Q: What does DFT-r2SCAN give for an N vacancy near the interface of SiO2 on the polar faces of Al0.25Ga0.75N (3.9 Å into the Al0.25Ga0.75N from interface 1, the metal face, (0001), of Al0.25Ga0.75N against SiO2, at a site bonded to 2 Al + 2 Ga) (remark: one site in one model; includes a wider rearrangement of the stack; not converged with the cell's size; an unsure charge correction; the same calculation in HSE06 missed its lab check)?
A: The E(+3/+1) − E_V, with E_V of Al0.25Ga0.75N is 0.07 eV.

Q: What does DFT-HSE06 give for an N vacancy with added H near the interface of Al2O3 on Al0.25Ga0.75N(0001) (1.5 Å into the Al0.25Ga0.75N from interface 1, the Ga face, (0001), of Al0.25Ga0.75N against Al2O3) (remark: one site in one model; a metastable level; the passivant doesn't stay bonded at the defect; includes a wider rearrangement of the stack; its depth differs with its charge; this method missed its lab check)?
A: The E(+4/+3) − E_V, with E_V of Al0.25Ga0.75N is 2.83 eV, the E(+3/+2) − E_V, with E_V of Al0.25Ga0.75N is 1.41 eV and the E(+2/+1) − E_V, with E_V of Al0.25Ga0.75N is 3.30 eV.